DFT results

Within r2SCAN meta-GGA, CrTi$_3$C$_2$N$_2$ (P$\bar{6}$m2) is found to have an enthalpy of formation of -0.73 eV/atom.